Calculated properties

According to transition-state theory on r2SCAN+rVV10, the reaction O-H* + RuO4 → O-RuO3(OH)* on (-111) facet of monoclinic HfO2 bearing 2.3 terminal and 2.3 bridging hydroxyl (OH) groups per square nanometer (1.31 nm² supercell, gas pressure 10 Pa) (remark: this method missed its lab check on sticking probabilities; a lower path may exist; the adsorbed and transition states count from slightly different forms of the surface; the reference surface relaxed to a lower form; the surface rearranged as it relaxed) has an Arrhenius activation energy for reaction from the adsorbed state (250 °C) of 1.10 eV, a log10(A / s⁻¹) for the reaction from the adsorbed state at 250 °C of 13.1, a log10 of the forward rate constant from the adsorbed state (s⁻¹) at 250 °C of 2.5 and a log10(forward TOF / s⁻¹) at 250 °C, without the back reaction of 2.2. According to transition-state theory on rev-vdW-DF2//r2SCAN+rVV10, the reaction Si-H* + Hf(MeCp)2Me(OMe) → Si-OMe* + HfH(MeCp)2Me (Hf(MeCp)2Me(OMe) = methoxo(methyl)bis(methylcyclopentadienyl)hafnium) on α-cristobalite SiO2(101) with 4.9 Si-H per nm² (1.63 nm² cell, gas at 10 Pa) (remark: this method missed its lab check on sticking probabilities; a lower path may exist) has an Arrhenius activation energy for reaction from the adsorbed state (250 °C) of 1.23 eV, a log10 of the forward rate constant from the adsorbed state (s⁻¹) at 250 °C of -1.9, a common logarithm of the rate coefficient for the reverse process (per second) at 250 °C of 2.4 and a log10 of the reactive sticking coefficient at 250 °C of -15.8. According to transition-state theory on optB88-vdW//r2SCAN+rVV10, the reaction CCTBA → Co2(CO)5(C6H10)* + CO* (CCTBA = dicobalt hexacarbonyl tert-butylacetylene) at a full inhibitor layer of aniline (bound by aniline → C6H6N* + ½ H2; 4.5 per nm²) on clean TiN(100) (1.78 nm² supercell, gas pressure 10 Pa) (remark: not checked against measurements; from a constrained structure, not a true saddle; with estimated vibrations) has an Arrhenius activation energy for reaction from the adsorbed state (250 °C) of 5.17 eV, a log10 of the forward rate constant from the adsorbed state (s⁻¹) at 250 °C of -36.9 and a log10 of the reactive sticking coefficient at 250 °C of -49.0. At the transition-state theory on r2SCAN+rVV10 level, the reaction C6H9* + H2 → BuCCH + H* at a full inhibitor layer of 1-hexyne (bound by BuCCH → C6H9* + ½ H2; 5.4 per nm²) on bare W(110) (1.48 nm² cell, gas at 10 Pa) (remark: this method missed its lab check on layers' densities and losses; a barrierless path may exist; a higher saddle may lie on the way; a lower path may exist; the saddle may be that of another motion) shows an Arrhenius activation energy for reaction from the adsorbed state (250 °C) of 0.44 eV, a log10(A / s⁻¹) for the reaction from the adsorbed state at 250 °C of 11.7, a log10 of the forward rate constant from the adsorbed state (s⁻¹) at 250 °C of 7.4, a common logarithm of the rate coefficient for the reverse process (per second) at 250 °C of -3.3 and a log10 of the reactive sticking coefficient at 250 °C of -23.1. At the transition-state theory on optB88-vdW//r2SCAN+rVV10 level, the reaction C2F3O2* + H2 → CF3COOH + H* at a full inhibitor layer of CF3COOH (bound by CF3COOH → C2O2F3* + ½ H2; 6.1 per nm²) on bare copper(111) (1.48 nm² supercell, gas pressure 10 Pa) (remark: r2SCAN+rVV10 missed its lab check on layers' densities and losses) shows an Arrhenius activation energy for reaction from the adsorbed state (250 °C) of 0.56 eV, a log10 of the forward rate constant from the adsorbed state (s⁻¹) at 250 °C of 7.5, a common logarithm of the rate coefficient for the reverse process (per second) at 250 °C of 6.9, an Ea,des of the gaseous product at 250 °C (Arrhenius) of 0.61 eV, a common logarithm of k_des in s⁻¹ for the volatile product at 250 °C of 12.9 and a log10 of the reactive sticking coefficient at 250 °C of -10.1. According to transition-state theory on rev-vdW-DF2//r2SCAN+rVV10, the reaction RuO4 → RuO3* + O* at a full inhibitor layer of butylphosphonic acid (bound by BuPO3H2 → PC4H10O3* + ½ H2; 5.7 per nm²), less one molecule per cell, on bare Ru(0001) (1.57 nm² cell, gas at 10 Pa) (remark: not checked against measurements; from a constrained structure, not a true saddle; other bonds change too; the adsorbed precursor is ionized, so this holds only at about one per cell; the rate leaves out the wait in a deeper state, so may be far too fast; the reference layer relaxed to a lower form; the top is only an upper limit; the top may be a constrained point on the way into the layer; with estimated vibrations) has an Arrhenius activation energy for reaction from the adsorbed state (250 °C) of 0.15 eV.